Calculated properties

crystal; space group; functional; N(E) within ~0.4 eV of E_F [states/eV per atom]; energy relative to the composition-weighted average of TiN and HfN in their P-6m2 forms [meV/atom]
rhombohedral hafnium titanium nitride (Hf2TiN3); R32; DFT (PBEsol); 0.671; 9.224